## bare W(110) slab, tetrakis(dimethylamido)molybdenum adsorbed on a full inhibitor layer of acetylacetone (enol) (bound by Hacac → C5H7O2* + ½ H2; 2.7 per nm²), lateral cell area: 1.48 nm²
transition-state theory on optB88-vdW//r2SCAN+rVV10 results
remark: not checked against measurements; with estimated vibrations
Arrhenius Ea for molecular desorption at 250 °C: 0.78 eV
log10 k_des (k_des in s⁻¹) for desorption of the intact molecule at 150 °C: 9.4
log10 k_des (k_des in s⁻¹) for desorption of the intact molecule at 250 °C: 11.2
log10 k_des (k_des in s⁻¹) for desorption of the intact molecule at 350 °C: 12.4

## methyl-terminated amorphous SiO2 with residual OH (2.8 Si-CH3 and 1.4 OH per nm²), a model of SiOCH, tetraisopropoxohafnium adsorbed, lateral cell area: 1.45 nm²
transition-state theory on HSE06-D3(BJ)//r2SCAN+rVV10 results
remark: not checked against measurements; one patch of a glass that a learned potential made; the slab may have a lower form
Arrhenius Ea for molecular desorption at 250 °C: 1.35 eV
log10 k_des (k_des in s⁻¹) for desorption of the intact molecule at 150 °C: 5.9
log10 k_des (k_des in s⁻¹) for desorption of the intact molecule at 250 °C: 9.0
log10 k_des (k_des in s⁻¹) for desorption of the intact molecule at 350 °C: 11.0
log10 k_des (k_des in s⁻¹) for desorption of the intact molecule at 450 °C: 12.5

## a-Si3N4 surface bearing 4.3 NH2 groups and 4.3 NH groups per nm², tetrakis(dimethylamido)hafnium adsorbed on a full inhibitor layer of benzotriazole (bound by benzotriazole + NH2* → C6H4N3* + NH3; 3.4 per nm²), less one molecule per cell,, lateral cell area: 1.16 nm²
transition-state theory on rev-vdW-DF2//r2SCAN+rVV10 results
remark: not checked against measurements; one patch of a glass that a learned potential made; the slab has a lower form; with estimated vibrations
Arrhenius Ea for molecular desorption at 250 °C: 0.77 eV
log10 k_des (k_des in s⁻¹) for desorption of the intact molecule at 150 °C: 9.9
log10 k_des (k_des in s⁻¹) for desorption of the intact molecule at 250 °C: 11.7
log10 k_des (k_des in s⁻¹) for desorption of the intact molecule at 350 °C: 12.8

## amorphous Al2O3 with 7.2 OH per nm², MoOCl4 adsorbed on a full inhibitor layer of (dimethylamino)trimethylsilane (bound by SiMe3(NMe2) + H* → SiC3H9* + C2H7N; 2.7 per nm²), 1.11 nm² cell
transition-state theory on HSE06-D3(BJ)//r2SCAN+rVV10 results
remark: not checked against measurements; one patch of a glass that a learned potential made; the slab has a lower form; with estimated vibrations
Arrhenius Ea for molecular desorption at 400 °C: 0.72 eV
log10 k_des (k_des in s⁻¹) for desorption of the intact molecule at 250 °C: 9.6
log10 k_des (k_des in s⁻¹) for desorption of the intact molecule at 400 °C: 11.2
log10 k_des (k_des in s⁻¹) for desorption of the intact molecule at 550 °C: 12.1